DFT results

- zinc indium gallium oxide (ZnInGaO$_4$) (R3m, #160), $\mathrm{Be_{Ga}}$, ordered model, q = +1, n$_{def}$ = 1×10²⁰ cm⁻³, without phonon-carrier scattering: PBEsol (partly with r2SCAN force constants) + T-matrix and Boltzmann transport (remark: the same calculation in r2SCAN missed its lab check on dopants that give free carriers; the defect's scattering is probably a little low; the real, disordered material conducts heat much less well) phonon thermal conductivity normal to the c-axis at 300 K 19.1 W m⁻¹ K⁻¹, κ$_L$ ∥ c at 300 K 13.6 W m⁻¹ K⁻¹
- AlSb (F-43m), Ge on Al's site, charge -1, Ge relaxed off the site, like an interstitial beside a vacancy, no free-carrier scattering, 1e20 defects/cm³: PBEsol (partly with r2SCAN force constants) + T-matrix and Boltzmann transport (remark: the same calculation in r2SCAN missed its lab check on dopants that give free carriers; from a small supercell, whose images affect the defect strongly) κ$_L$ (300 K, defect mass perturbation only) 34.2 W m⁻¹ K⁻¹
- alpha-Ga$_2$O$_3$ (R$\bar{3}$c, #167), $\mathrm{Zn_{Ga}}$, charge state +1, 2 unpaired electrons, free-carrier scattering neglected, defect concentration 1 × 10²⁰ cm⁻³, directionally averaged: HSE06 (partly with r2SCAN force constants) + T-matrix and Boltzmann transport (remark: the same calculation in r2SCAN missed its lab check on dopants that give free carriers; leaves out scattering by the defect's spin or reorientation; the change in the bonds probably reaches beyond the atoms calculated) κ$_L$ (300 K, defect mass perturbation only) 14.7 W m⁻¹ K⁻¹
- gallium arsenide (GaAs), $\mathrm{Cr_{Ga}}$, neutral charge state, spin moment 3 μ$_B$, defect density 1×10²⁰ cm⁻³: PBEsol (partly with r2SCAN force constants) + T-matrix and Boltzmann transport (remark: the same calculation in r2SCAN missed its lab check; leaves out scattering by the defect's spin or reorientation; rough, as its electronic state depends on the k-points) κ$_L$ (300 K, defect mass perturbation only) 35.0 W m⁻¹ K⁻¹, LTC at 300 K with the defect modelled solely by changes in interatomic force constants 14.9 W m⁻¹ K⁻¹
- 4H-SiC (P6$_3$mc, #186), $\mathrm{Li_{C}}$, 4H phase, Li displaced from the quasi-cubic C site into an interstitial-vacancy-like geometry, +1 charge state, 1×10²⁰ defects per cm³, without phonon-electron scattering, isotropic average: PBEsol (partly with r2SCAN force constants) + T-matrix and Boltzmann transport (remark: the same calculation in r2SCAN missed its lab check on dopants that give free carriers; the defect's scattering is probably a little low; from a small supercell, whose images affect the defect strongly; sensitive to a small gap between the defect's levels) 300 K lattice thermal conductivity with phonon MFPs boundary-limited to 20 nm 21.0 W m⁻¹ K⁻¹, 300 K lattice thermal conductivity with phonon MFPs boundary-limited to 100 nm 38.2 W m⁻¹ K⁻¹, 300 K lattice thermal conductivity with phonon MFPs boundary-limited to 1000 nm 59.6 W m⁻¹ K⁻¹
- zinc-blende ZnSe (F-43m), Si on Zn's site, charge +2, no free-carrier scattering: PBEsol (partly with r2SCAN force constants) + T-matrix and Boltzmann transport (remark: the same calculation in r2SCAN missed its lab check on dopants that give free carriers; the defect's scattering is probably a little low) lattice thermal conductivity (LTC) with 1 × 10^17 defects/cm^3 at T = 300 K 18.1 W m⁻¹ K⁻¹, phonon heat conductivity for 1 × 10¹⁸ defects per cubic centimetre at 300 K 18.1 W m⁻¹ K⁻¹, phonon contribution to the thermal conductivity at 300 K with 1 × 10¹⁹ defects per cm³ 17.6 W m⁻¹ K⁻¹, lattice thermal conductivity κ$_L$ (300 K, 1e20 defects/cm³) 14.4 W m⁻¹ K⁻¹, κ$_{lat}$(300 K) at a defect concentration of 1×10²¹ cm⁻³ 7.86 W m⁻¹ K⁻¹
- zinc telluride (ZnTe), $\mathrm{Si_{Zn}}$, uncharged defect, silicon relaxed away from the ideal site, effectively an interstitial with an adjacent vacancy: HSE06 (partly with r2SCAN force constants) + T-matrix and Boltzmann transport (remark: the same calculation in r2SCAN missed its lab check) lattice thermal conductivity (LTC) with 1 × 10^17 defects/cm^3 at T = 300 K 17.9 W m⁻¹ K⁻¹, phonon heat conductivity for 1 × 10¹⁸ defects per cubic centimetre at 300 K 17.7 W m⁻¹ K⁻¹, phonon contribution to the thermal conductivity at 300 K with 1 × 10¹⁹ defects per cm³ 16.1 W m⁻¹ K⁻¹, lattice thermal conductivity κ$_L$ (300 K, 1e20 defects/cm³) 9.78 W m⁻¹ K⁻¹, κ$_{lat}$(300 K) at a defect concentration of 1×10²¹ cm⁻³ 3.66 W m⁻¹ K⁻¹
- monoclinic ZrO$_2$, $\mathrm{As_{O}}$, threefold-coordinated O site, charge state +5, As relaxed off-site into an interstitial–vacancy-like configuration, free-carrier scattering neglected, defect concentration 1×10²⁰ cm⁻³, directionally averaged: HSE06 (partly with r2SCAN force constants) + T-matrix and Boltzmann transport (remark: the same calculation in r2SCAN missed its lab check on dopants that give free carriers; the defect's scattering is probably a little low; the host's anharmonic force constants fit less well than usual) 300 K lattice thermal conductivity with phonon MFPs boundary-limited to 20 nm 3.91 W m⁻¹ K⁻¹, 300 K lattice thermal conductivity with phonon MFPs boundary-limited to 100 nm 5.17 W m⁻¹ K⁻¹, 300 K lattice thermal conductivity with phonon MFPs boundary-limited to 1000 nm 6.56 W m⁻¹ K⁻¹
- aluminum nitride (AlN), $\mathrm{Cr_{i}}$, q = +3, S = 3/2, without phonon–carrier scattering, orientational average: r2SCAN + T-matrix and Boltzmann transport (remark: this method missed its lab check on dopants that give free carriers; the defect's scattering is probably a little low; leaves out scattering by the defect's spin or reorientation) lattice thermal conductivity (LTC) with 1 × 10^17 defects/cm^3 at T = 300 K 344 W m⁻¹ K⁻¹, phonon heat conductivity for 1 × 10¹⁸ defects per cubic centimetre at 300 K 336 W m⁻¹ K⁻¹, phonon contribution to the thermal conductivity at 300 K with 1 × 10¹⁹ defects per cm³ 282 W m⁻¹ K⁻¹, lattice thermal conductivity κ$_L$ (300 K, 1e20 defects/cm³) 142 W m⁻¹ K⁻¹, κ$_{lat}$(300 K) at a defect concentration of 1×10²¹ cm⁻³ 48.9 W m⁻¹ K⁻¹
- wurtzite BeO (P6$_3$mc, #186), $\mathrm{B_{O}}$, direction-averaged, q = -3, n$_{def}$ = 1e20 cm⁻³, carrier-phonon scattering not included: HSE06 (partly with r2SCAN force constants) + T-matrix and Boltzmann transport (remark: the same calculation in r2SCAN missed its lab check on dopants that give free carriers) κ$_L$ (300 K, defect mass perturbation only) 357 W m⁻¹ K⁻¹
- Si, $\mathrm{Ta_{i}}$, 1 × 10^20 defects per cm^3, each with charge +2 and 3 unpaired electrons, no phonon scattering by free carriers: r2SCAN + T-matrix and Boltzmann transport (remark: this method missed its lab check on dopants that give free carriers; leaves out scattering by the defect's spin or reorientation) 300 K lattice thermal conductivity with phonon MFPs boundary-limited to 20 nm 11.0 W m⁻¹ K⁻¹, 300 K lattice thermal conductivity with phonon MFPs boundary-limited to 100 nm 18.3 W m⁻¹ K⁻¹, 300 K lattice thermal conductivity with phonon MFPs boundary-limited to 1000 nm 25.4 W m⁻¹ K⁻¹
- bixbyite In$_2$O$_3$ (Ia$\bar{3}$, #206), $\mathrm{Ni_{i}}$, charge state +2, 2 unpaired electrons, free-carrier scattering neglected: HSE06 (partly with r2SCAN force constants) + T-matrix and Boltzmann transport (remark: the same calculation in r2SCAN missed its lab check on dopants that give free carriers; the defect's scattering is probably a little low; leaves out scattering by the defect's spin or reorientation) lattice thermal conductivity (LTC) with 1 × 10^17 defects/cm^3 at T = 300 K 12.8 W m⁻¹ K⁻¹, phonon heat conductivity for 1 × 10¹⁸ defects per cubic centimetre at 300 K 12.7 W m⁻¹ K⁻¹, phonon contribution to the thermal conductivity at 300 K with 1 × 10¹⁹ defects per cm³ 12.5 W m⁻¹ K⁻¹, lattice thermal conductivity κ$_L$ (300 K, 1e20 defects/cm³) 10.9 W m⁻¹ K⁻¹, κ$_{lat}$(300 K) at a defect concentration of 1×10²¹ cm⁻³ 6.91 W m⁻¹ K⁻¹
- c-BAs, $\mathrm{Si_{i}}$, 1 × 10²⁰ neutral defects per cubic centimeter: r2SCAN + T-matrix and Boltzmann transport (remark: this method missed its lab check; its structure depends on the supercell's size) phonon thermal conductivity at 300 K including only the defect's force-constant perturbation and not its mass 88.1 W m⁻¹ K⁻¹
- zinc-blende InAs (F-43m), Cd on In's site, charge -1, no free-carrier scattering, 1e20 defects/cm³: HSE06 (partly with r2SCAN force constants) + T-matrix and Boltzmann transport (remark: the same calculation in r2SCAN missed its lab check on dopants that give free carriers; the defect's scattering is probably a little low) 300 K lattice thermal conductivity with phonon MFPs boundary-limited to 20 nm 3.17 W m⁻¹ K⁻¹, 300 K lattice thermal conductivity with phonon MFPs boundary-limited to 100 nm 6.97 W m⁻¹ K⁻¹, 300 K lattice thermal conductivity with phonon MFPs boundary-limited to 1000 nm 14.6 W m⁻¹ K⁻¹
- gallium nitride (GaN), $\mathrm{Fe_{i}}$, 1 × 10^20 defects per cm^3, each with charge +2 and 4 unpaired electrons, no phonon scattering by free carriers: r2SCAN + T-matrix and Boltzmann transport (remark: this method missed its lab check on dopants that give free carriers; the defect's scattering is probably a little low; leaves out scattering by the defect's spin or reorientation) phonon thermal conductivity normal to the c-axis at 300 K 91.2 W m⁻¹ K⁻¹, κ$_L$ ∥ c at 300 K 89.4 W m⁻¹ K⁻¹
- C (Fd-3m), La on C's site, neutral, 1 unpaired electron: r2SCAN + T-matrix and Boltzmann transport (remark: this method missed its lab check; leaves out scattering by the defect's spin or reorientation; rough, as its electronic state depends on the k-points; the force constants are rough) lattice thermal conductivity (LTC) with 1 × 10^17 defects/cm^3 at T = 300 K 2310 W m⁻¹ K⁻¹, phonon heat conductivity for 1 × 10¹⁸ defects per cubic centimetre at 300 K 2110 W m⁻¹ K⁻¹, phonon contribution to the thermal conductivity at 300 K with 1 × 10¹⁹ defects per cm³ 1290 W m⁻¹ K⁻¹, lattice thermal conductivity κ$_L$ (300 K, 1e20 defects/cm³) 359 W m⁻¹ K⁻¹
- rutile GeO$_2$ (P4$_2$/mnm, #136), $\mathrm{W_{Ge}}$, direction-averaged, q = +2, n$_{def}$ = 1e20 cm⁻³, carrier-phonon scattering not included: HSE06 (partly with r2SCAN force constants) + T-matrix and Boltzmann transport (remark: the same calculation in r2SCAN missed its lab check on dopants that give free carriers) κ$_L$ (300 K, defect mass perturbation only) 40.8 W m⁻¹ K⁻¹
- wurtzite ZnO (P6_3mc, #186), Zn-site K, defect charge -1, conc. 1E20 cm-3, w/o free-carrier scattering, directional avg.: HSE06 (partly with r2SCAN force constants) + T-matrix and Boltzmann transport (remark: the same calculation in r2SCAN missed its lab check on dopants that give free carriers; the defect's scattering is probably a little low) LTC at 300 K with the defect modelled solely by changes in interatomic force constants 32.3 W m⁻¹ K⁻¹
- sapphire (Al$_2$O$_3$), vanadium dopant on an Al site, neutral defect with 2 unpaired electrons, directionally averaged: PBEsol (partly with r2SCAN force constants) + T-matrix and Boltzmann transport (remark: the same calculation in r2SCAN missed its lab check; leaves out scattering by the defect's spin or reorientation; sensitive to a small gap between the defect's levels) lattice thermal conductivity (LTC) with 1 × 10^17 defects/cm^3 at T = 300 K 36.5 W m⁻¹ K⁻¹, phonon heat conductivity for 1 × 10¹⁸ defects per cubic centimetre at 300 K 36.4 W m⁻¹ K⁻¹, phonon contribution to the thermal conductivity at 300 K with 1 × 10¹⁹ defects per cm³ 36.0 W m⁻¹ K⁻¹, lattice thermal conductivity κ$_L$ (300 K, 1e20 defects/cm³) 33.0 W m⁻¹ K⁻¹, κ$_{lat}$(300 K) at a defect concentration of 1×10²¹ cm⁻³ 22.5 W m⁻¹ K⁻¹
- magnesium oxide (MgO), $\mathrm{Zr_{Mg}}$, defect charge +1, spin moment 1 μ$_B$, phonon-electron scattering not included: PBEsol (partly with r2SCAN force constants) + T-matrix and Boltzmann transport (remark: the same calculation in r2SCAN missed its lab check on dopants that give free carriers; the defect's scattering is probably a little low; leaves out scattering by the defect's spin or reorientation; sensitive to a small gap between the defect's levels) lattice thermal conductivity (LTC) with 1 × 10^17 defects/cm^3 at T = 300 K 54.2 W m⁻¹ K⁻¹, phonon heat conductivity for 1 × 10¹⁸ defects per cubic centimetre at 300 K 53.9 W m⁻¹ K⁻¹, phonon contribution to the thermal conductivity at 300 K with 1 × 10¹⁹ defects per cm³ 51.3 W m⁻¹ K⁻¹, lattice thermal conductivity κ$_L$ (300 K, 1e20 defects/cm³) 38.4 W m⁻¹ K⁻¹, κ$_{lat}$(300 K) at a defect concentration of 1×10²¹ cm⁻³ 17.4 W m⁻¹ K⁻¹
- Ge, $\mathrm{Sr_{Ge}}$, 1E20 defects/cm3 of charge -2, Sr shifted off its lattice site (interstitial-like, adjacent vacancy), phonon scattering by carriers not included: HSE06 (partly with r2SCAN force constants) + T-matrix and Boltzmann transport (remark: the same calculation in r2SCAN missed its lab check on dopants that give free carriers; from a small supercell, whose images affect the defect strongly; rough, as an atom is too loosely held to be harmonic) 300 K lattice thermal conductivity with phonon MFPs boundary-limited to 20 nm 5.46 W m⁻¹ K⁻¹, 300 K lattice thermal conductivity with phonon MFPs boundary-limited to 100 nm 8.83 W m⁻¹ K⁻¹, 300 K lattice thermal conductivity with phonon MFPs boundary-limited to 1000 nm 12.2 W m⁻¹ K⁻¹
- rutile SnO2 (P42/mnm), As on O's site, charge +3, As relaxed off the site, like an interstitial beside a vacancy, no free-carrier scattering, averaged over directions: r2SCAN + T-matrix and Boltzmann transport (remark: this method missed its lab check on dopants that give free carriers; the defect's scattering is probably a little low) lattice thermal conductivity (LTC) with 1 × 10^17 defects/cm^3 at T = 300 K 47.0 W m⁻¹ K⁻¹, phonon heat conductivity for 1 × 10¹⁸ defects per cubic centimetre at 300 K 46.2 W m⁻¹ K⁻¹, phonon contribution to the thermal conductivity at 300 K with 1 × 10¹⁹ defects per cm³ 39.7 W m⁻¹ K⁻¹, lattice thermal conductivity κ$_L$ (300 K, 1e20 defects/cm³) 21.4 W m⁻¹ K⁻¹, κ$_{lat}$(300 K) at a defect concentration of 1×10²¹ cm⁻³ 7.64 W m⁻¹ K⁻¹